With r²SCAN+U, we obtain for K2UReO6 [#225] a maximum on-site magnetic moment of 1.09 μB, a net magnetization of 0.25 T, an absolute DOS spin polarization at E_F of 100 % and a ferromagnetic stabilization energy relative to the lowest competing magnetic order of 27.9 meV per magnetic atom. With HSEsol, we obtain for K2Hg3Te4 [#21] a volume of 34.2 Å³ per atom. With r²SCAN+rVV10, we obtain for K2PdBrF3 [#38] a density of 3.92 g/cm^3, an energy above the lowest-energy combination of other phases of 0 meV atom⁻¹ and an atomisation energy per atom of 3.63 eV atom⁻¹. With r²SCAN+rVV10, we obtain for NaFeSe2 [#15] a density of 4.13 g/cm^3 and an atomisation energy per atom of 3.63 eV atom⁻¹. Calculations on Na2Ta4W5H11 [#119] with r²SCAN yield a volume of 10.5 Å³ per atom. With PBE, we obtain for CsSbCl6 [R-3] a density of 2.79 g/cm^3, an energy above the lowest-energy combination of other phases of 14 meV atom⁻¹ and an atomisation energy per atom of 2.61 eV atom⁻¹. With r²SCAN+U, we obtain for Lu2MnFeO6 [P21/c] an E_f of -2.90 eV atom⁻¹. With PBE, we obtain for LiSiB6 [Immm] a magnetic moment of 0.00 μB per atom. Calculations on CrPS3 [#173] with PBE yield a magnetic moment of 0.00 μB per atom. Calculations on NiBC3N3 [#74] with r²SCAN yield a calculated VBM–CBM gap of 0.00 eV. With a test of r²SCAN+U+rVV10's magnetic order (no splitting calculated), we obtain for NaV2F7 [Imma] an average altermagnetic spin splitting (HSE06) of 0.000 eV. With PET-MAD corrected by r²SCAN, we obtain for GeTa4O12 [#82] (temperature: 1200) an average linear CTE (300–1200 K, MD with a DFT-corrected MLIP) of 4.6 ×10⁻⁶ K⁻¹, a highest minus lowest linear CTE along the crystallographic axes (300 to 1200 K, molecular dynamics with a DFT-corrected force field) of 3.3 ×10⁻⁶ K⁻¹ and a magnitude of the mean linear thermal expansion coefficient from 300 to 1200 K of 4.6 ×10⁻⁶ K⁻¹. Calculations on CoCr2Se4 [#12] with r²SCAN yield a density of 5.98 g/cm^3, an energy above the lowest-energy combination of other phases of 5 meV atom⁻¹ and an atomisation energy per atom of 3.79 eV atom⁻¹. With r²SCAN, we obtain for Re3C [#164] a shear modulus of elasticity of 243 GPa and a modulus of elasticity in tension of 610 GPa. Calculations on HfCo3Si2 [#191] with PBE yield a calculated VBM–CBM gap of 0.00 eV. With r²SCAN+rVV10, we obtain for SrSnS2 [#92] an E_f of -1.45 eV atom⁻¹. Calculations on K3FeBrF5 [#83] with HSE06 yield a spin-alignment-induced bandgap narrowing in HSE06 of 1.25 eV and a HSE06 band gap in the ferromagnetic state of 3.14 eV. Calculations on Pd2BeAl [#123] with r²SCAN yield a volume of 12.7 Å³ per atom. Calculations on Cs2Sn2IBr5 [P4/mbm] with r²SCAN+rVV10 yield an E_f of -1.30 eV atom⁻¹. Calculations on CsCdBSe3 [#39] with r²SCAN yield an E_f of -0.74 eV atom⁻¹. Calculations on EuBeF4 [#141] with r²SCAN (remark: the magnetic order is undecided) yield a maximum on-site magnetic moment of 6.78 μB, a net magnetization of 0.98 T and a ferromagnetic stabilization energy relative to the lowest competing magnetic order of 0.0 meV per magnetic atom. Calculations on La2SbI2 [#166] with r²SCAN+rVV10 yield a magnetic moment of 0.00 μB per atom. With r²SCAN, we obtain for PmCuGe [#187] a volume of 20.6 Å³ per atom. With r²SCAN, we obtain for Li4SiSe4 [#121] an E_f of -1.12 eV atom⁻¹.